Computed values

- intermetallic Ir2TlPb2 (space group P-3m1, trigonal), +2.4% [0001] uniaxial strain: DFT (r2SCAN) density of states at the Fermi energy 0.320 states/eV per atom
- ordered SrZr0.5Ti0.5O3 (space group Pmm2, orthorhombic), at p = 8 GPa: DFT (r2SCAN) (remark: doubtful) hole effective mass (harmonic mean over directions) 1.297 m0
- Bi2TiAlO6 (bismuth titanium aluminum oxide) (space group R3, rhombohedral): DFT (PBEsol) ΔEf -2.15 eV atom⁻¹
- YLuO3 (space group R-3c): SevenNet-l3i5 (machine-learned potential) volume per atom 14.1 Å³ per atom